## reaction Al(CH3)3* → Al(CH3)2* + CH3* on Al-terminated θ-CuAl2(001) precovered with 2.2 hfac per nm², 1.83 nm² cell, hfac: hexafluoroacetylacetonate
harmonic transition-state theory on r²SCAN+rVV10//rev-vdW-DF2 results
remark: the same calculation in rev-vdW-DF2 missed its lab check on clean surfaces' barriers; the surface itself rearranges; counts from the reactant's rearranged layer; the search may have missed a lower arrangement of the layer; may be too fast, as any rise to the separated fragments isn't counted
log10 of the reaction probability per collision from the gas (300 °C, if the layer doesn't block it): -5.5

## diamond cubic Si (space group Fd-3m), C on Si's site next to interstitial Cr, charge 0, spin 2, about Cs symmetry, nucleus: Cr with 1 C at 2.08 Å and 8 Si at 2.39 to 2.95 Å, part of the defect and with the most spin
DFT-HSE06 results
remark: transition-metal guests' couplings missed their lab check; the orbital term is left out, and may be large
principal ⁵³Cr hyperfine value (smallest in size): 5.71 MHz
principal ⁵³Cr hyperfine value (middle in size): 12.2 MHz
principal ⁵³Cr hyperfine value (largest in size): 14.8 MHz
core-polarization part of the isotropic ⁵³Cr hyperfine coupling: 49.2 MHz

## SiH4(ads) on clean Ta(110), coverage 0.81 per nm², reacted: split into SiH (on Ta) and 3 × H (on Ta), 3 Si-H bonds opened
vdW-DF2 results
shortest bond from adsorbate Si to surface Ta: 2.59 Å

## hydroxylated m-ZrO2(-111) surface (4.5 bridging OH/nm²), reaction [C4H10O3P]H* + Hf(NMe2)4 → [C4H10O3P]Hf(NMe2)3* + HNMe2 (Hf(NMe2)4 = tetrakis(dimethylamido)hafnium) at a full inhibitor layer of butylphosphonic acid (bound by BuPO3H2 + OH* → PC4H10O3* + H2O; 4.5 per nm²), less one molecule per cell,, 1.33 nm² supercell, gas pressure 10 Pa
transition-state theory on HSE06-D3(BJ)//r²SCAN+rVV10 results
remark: not checked against measurements; from a constrained structure, not a true saddle; the reference layer relaxed to a lower form; the top may be a constrained point on the way into the layer; with estimated vibrations
Arrhenius activation energy of the reaction from the adsorbed state (250 °C): 0.15 eV
log10 of the rate constant of the reaction from the adsorbed state in s⁻¹ (250 °C): 5.6
log10 of the reaction probability per collision (250 °C): -5.9

## InGaZnO4 (amorphous, quench rate = 3 K/ps), Ga atom (neighbours O at 1.82, 1.85, 1.85 and 1.88 Å; nearest metal Zn at 2.85 Å), undefected host, quenched structure no. 5
LAK ΔSCF on r²SCAN geometries results
remark: not checked against measurements; a learned potential made the glass
core-level Ga 2p binding-energy shift (relative to its element's mean in the defect-free film): -0.02 eV

## a single W adatom on bare monoclinic HfO2(-111), unreacted with the surface
rev-vdW-DF2 results
remark: the same calculation in r2SCAN+rVV10 missed its lab check; rests on an intact structure that is metastable against reacting with the surface
binding energy against the free atom (positive if bound): 2.63 eV

## gas-phase EI fragmentation CF3CH2OCF2CHF2 + e⁻ → [CHF2CF2O]⁺ (rearrangement ion) + CF3CH2 + 2e⁻, parent molecule: 1,1,2,2-tetrafluoroethyl 2,2,2-trifluoroethyl ether
r²SCAN-D4//ωB97X-D3(BJ) results
thermochemical threshold energy at 0 K: 10.98 eV

## Ge-substituted Pca2₁ Hf0.5Zr0.5O2, 6.25% of cation sites, Hf15Zr15Ge2O64 SQS (one configuration), (111) film strained biaxially by -1%, collective polarization reversal, anions crossing the cation planes, Pbcm-mediated
DFT-PBEsol results
remark: not checked against measurements
switching barrier: 148.4 meV per formula unit
energy of the reversed state relative to the start, with the dopants left in place: -4.4 meV per formula unit
spontaneous polarization (half the charge switched along c): 75.0 μC/cm²

## amorphous In-Ga-Zn oxide (In:Ga:Zn = 10:1:1), O atom (bonded to 4 In; 2.88 Å from the defect) at an O vacancy (charge 0; the missing O was bonded to 2 In and 1 Zn; nearest metals In at 1.7 Å, In at 1.9 Å, Zn at 2.1 Å, In at 3.4 Å and In at 3.5 Å)
DFT-r2SCAN results
remark: such values missed their lab check; a learned potential made the glass; it may ionize in a larger cell
quadrupole coupling C_Q of ¹⁷O: -1.00 MHz
field-gradient asymmetry η: 0.56

## the gas-phase dissociation WOF4(OMe2) → WF4(OMe2) + O
B2GP-PLYP-D3(BJ)//ωB97X-D3(BJ) results
remark: not checked against measurements
bond dissociation energy at 0 K: 7.65 eV

## zinc-blende gallium phosphide (space group No. 216), C(Ga)
DFT-r2SCAN results
distance from the C atom to its nearest neighbour, P (charge -2): 1.81 Å
displacement of the C atom from the lattice site (charge -2): 0.88 Å

## gas-phase reaction As(NHtBu)3 → As(NH2)(NHtBu)2 + Me2C=CH2
transition-state theory on ωB97M-V//PBE0-D3(BJ) results
remark: not checked against measurements
log10 of the high-pressure rate constant in s⁻¹ (200 °C): -17.5
log10 of the high-pressure rate constant in s⁻¹ (300 °C): -12.1
log10 of the high-pressure rate constant in s⁻¹ (400 °C): -8.2

## free pair of neutral nitrogen and neon atoms, lowest state found, E(AB) − E(A) − E(B)
scalar-relativistic PBE0 results
remark: not checked against measurements
interaction energy (2.2 Å apart): 0.258 eV
interaction energy (2.4 Å apart): 0.110 eV
interaction energy (2.6 Å apart): 0.044 eV

## O2(ads) on Ir(111) (1.2 CH3C5H4/nm² preadsorbed), supercell area of 1.61 nm²
rev-vdW-DF2 results
remark: this method missed its lab check on clean surfaces; the clean surface's cell may differ in width
change in adsorption energy from the clean surface (positive if weaker): -0.14 eV

## ScF3 (100) facet at its site of sixfold coordination, reaction Sc* + 3 F* + 3 SiCl4(g) → Sc vacancy + ScCl3(g) + 3 SiFCl3(g) at a top Sc atom (originally bonded to 6 F), 1.62 nm² supercell
RPBE//r²SCAN+rVV10 results
remark: r2SCAN+rVV10 missed its lab check on which materials etch; includes a rearrangement of the surface; the vacancy's form may be peculiar to r2SCAN+rVV10
overall reaction energy per atom removed: 3.32 eV

## gaseous SnCl4(thf), name: tetrachloro(tetrahydrofuran)tin
ωB97M-V without VV10//ωB97X-D3(BJ) results
remark: not checked against measurements
mean static electronic polarizability: 21.2 Å³

## carbon (space group No. 227), F(C), net magnetization 0 μB (q = +1), 1 μB (q = 0)
DFT-HSE06 results
remark: other motions may carry the capture; such barriers missed their lab check, and real ones can be far lower
Marcus capture barrier (hole capture at charge 0): 1.32 eV

## a-In–Ga–Zn–O with cation ratio In:Ga:Zn = 1:3:6, Ga atom (neighbours O at 1.78, 1.80 and 1.85 Å; H at 1.78 Å; nearest metal Zn at 3.04 Å; 1.78 Å from the defect) at an O vacancy holding one H (charge -1; as H on metal; the missing O was bonded to 1 Ga and 3 Zn; nearest metals Ga at 1.8 Å, Zn at 1.9 Å, Zn at 2.2 Å, Zn at 2.6 Å and Zn at 3.3 Å)
r²SCAN ΔSCF results
remark: not checked against measurements; a learned potential made the glass; metals trap two of the electrons, and in HSE06 such forms are almost never as stable as charge +1; without the cell's charged background, about 0.2 eV higher per unit of positive charge
core-level Ga 2p binding-energy shift (relative to its element's mean in the defect-free film): 0.49 eV

## O vacancy in a TaN(001)/monoclinic HfO2(001)/TaN(001) stack, site in the monoclinic-phase HfO2 film with 3 Hf bonds, 4.6 Å from the electrode's outermost plane at interface 2, 7.5×10¹³ cm⁻²
LAK results
remark: one site in one model
charge state at the electrode's Fermi level: 0.00 e

## [Au(H2O)4]³⁺ + C3H4N2 ⇌ [Au(C3H4N2)(H2O)3]³⁺ + H2O in water, ligand, in any protonation state: imidazole
ωB97M-V/SMD//B3LYP-D4 with 12 explicit outer waters plus a DLPNO-CCSD(T) correction found without them results
remark: the same calculation in ωB97M-V/SMD missed its lab check; the method's mean absolute error on like measurements is 2.3 log units
log10 of the binding constant at 25 °C: 14.6

## free pair of neutral germanium and rubidium atoms, lowest electronic state found, head-on collision, vs. center-of-mass energy
scalar-relativistic Hartree-Fock results
remark: not checked against measurements
distance of closest approach (at 1000 eV): 0.613 Å
distance of closest approach (at 3000 eV): 0.4271 Å

## orthorhombic antipolar Hf0.5Zr0.5O2 (space group No. 61, Pbca) containing cerium on 6.25% of its cation sites, fully relaxed, single Hf15Zr15Ce2O64 SQS
r²SCAN+rVV10 results
mean Bader charge of Ce: 2.41 e
mean Bader charge of Hf: 2.73 e
mean Bader charge of Zr: 2.69 e
mean Bader charge of O: -1.35 e

## gaseous RuH(CO)2, name: dicarbonylhydridoruthenium
binary-encounter-Bethe (BEB) theory on Hartree-Fock orbitals with an ωB97M-V threshold results
remark: not checked against measurements; Hartree-Fock's electronic state may differ from DFT's
peak total electron-impact ionization cross section: 11.5 Å²
electron energy at the peak of the ionization cross section: 84 eV

## non-crystalline In-Ga oxide of metal composition In:Ga = 1:1, O atom (bonded to 2 In and 1 Ga; 3.15 Å from the defect) at an O vacancy holding two H (charge 0; as two H on metals; the missing O was bonded to 2 In and 1 Ga; nearest metals Ga at 1.9 Å, In at 2.1 Å, In at 2.2 Å, Ga at 3.6 Å and In at 3.7 Å)
DFT-r2SCAN results
remark: such values missed their lab check; a learned potential made the glass
quadrupole coupling C_Q of ¹⁷O: 5.08 MHz
field-gradient asymmetry η: 0.64

## model SiOCH surface (methylated a-SiO2, 2.8 Si-CH3 and 1.4 OH per nm²) bearing O-MoOF3* formed from O-H* and MoOF4 with release of HF, H2 adsorbed, 1.45 nm² supercell, gas pressure 10 Pa
transition-state theory on rev-vdW-DF2//r²SCAN+rVV10 results
remark: not checked against measurements; one patch of a glass that a learned potential made; the reference surface relaxed to a lower form; the slab may have a lower form
log10 of the equilibrium fractional coverage by the intact molecule, ignoring reactions (250 °C): -8.5

## rock salt AlN with Cr on 16.7% of the cation sites, stress-free, one quasi-random Al40Cr8N48 cell
DFT-r2SCAN results
remark: the same calculation in r2SCAN+rVV10 missed its lab check; an electronic state is unsure
energy relative to the wurtzite phase: 74.0 meV per formula unit

## extra gallium atom in fluorosilicate glass (SiOF) with F content of 7%, charge state q = +1, electron chemical potential at midgap, average over the cells' most stable sites
r²SCAN+rVV10 on r²SCAN geometries results
remark: not checked against measurements; the glass is a bond-switching model
solution energy (against bulk Ga): 0.85 eV
solution energy (against a free Ga atom): -2.18 eV

## shorted MIM capacitor with a wurtzite AlN(0001) dielectric and Rh(001) electrodes, monodomain ferroelectric 8 cation layers thick, fcc Rh constrained to its in-plane lattice, abrupt interfaces
PBEsol with a finer k-mesh on r²SCAN+rVV10 geometries results
remark: the same calculation in HSE06 missed its lab check
electron barrier (interface that the polarization points away from): 2.76 eV
electron barrier (interface that the polarization points toward): 2.73 eV
hole barrier (interface that the polarization points away from): 1.46 eV
hole barrier (interface that the polarization points toward): 1.50 eV

## wurtzite zinc oxide (space group No. 186), nearest-neighbor v(O)–N(O) pair, at the global minimum of its migration energy profile
DFT-r2SCAN results
remark: a rival form or path lies close; not checked against measurements
relaxation volume (charge +1, Fermi level at the valence band top): 12.0 Å³
relaxation volume (charge +1, Fermi level at the conduction band bottom): 13.7 Å³

## 2-atom Pt nucleus on an Al(111) substrate, most stable configuration found, no reaction with the surface
DFT-PBEsol results
remark: the same calculation in r2SCAN+rVV10 missed its lab check; the program warned about an electronic state
binding energy per atom against free atoms (positive if bound): 6.84 eV

## Si dangling bond (back-bonded to two Ge and one O) near the HfO2/SiO2/Si0.75Ge0.25(001) interface with Si0.75Ge0.25 strained to Si, 0.4 Å into the Si0.75Ge0.25 from interface 4, the lower (001) face of Si0.75Ge0.25 against SiO2, total charge 0, reaction: among the atoms of Si-Cl + H2O, a step that breaks Si-Cl and forms Si-O, Hf-Cl and Cl-H
HISS results
remark: one path at one site in one model; a more direct path may be much lower; not checked against measurements
energy of the transition state relative to the neutral passivated site alone and H2O in the gas: 0.84 eV

## CaCd2 (space group Imma), r2SCAN structure, axes a < b < c
LAK results
ballistic conductance per area (across the (001) plane): 0.504 ×10¹⁵ S/m²
ballistic conductance per area (across the (100) plane): 0.479 ×10¹⁵ S/m²
ballistic conductance per area (across the (010) plane): 0.515 ×10¹⁵ S/m²
ballistic conductance per area (across the (110) plane): 0.498 ×10¹⁵ S/m²
ballistic conductance per area (across the (101) plane): 0.505 ×10¹⁵ S/m²
ballistic conductance per area (across the (011) plane): 0.520 ×10¹⁵ S/m²